DFT results

crystal & symmetry & system & theory & mean isomer shift against EuF3 [mm/s] \\
\hline
Eu$_{3}$Ga$_{5}$ & Cmcm & Eu-151 Moessbauer spectrometry & DFT (r2SCAN) & -8.1 \\
Eu2Mo3O12 & Pba2 & 151Eu Mössbauer spectrum & DFT (r2SCAN) & 1.6 \\
EuSe$_{2}$O$_{5}$ & P$\bar{1}$ & Eu-151 Moessbauer spectrometry & DFT (r2SCAN) & -6.5 \\
Eu3ReO6 & P21/c & 151Eu Mössbauer spectrum & DFT (r2SCAN) & -6.6 \\
Eu$_{4}$Ge$_{4}$O$_{11}$ & Cmm2 & Eu-151 Moessbauer spectrometry & DFT (r2SCAN) & -9.5 \\
Eu$_{2}$BiS$_{4}$ & Pnma & Eu-151 Moessbauer spectrometry & DFT (r2SCAN) & -6.8 \\
Eu4As2O & I4/mmm & 151Eu Mössbauer spectrum & r2SCAN+rVV10 & -9.3 \\
Eu$_{2}$IBr$_{3}$ & P6$_{3}$mc & Eu-151 Moessbauer spectrometry & r2SCAN+rVV10 & -13.6 \\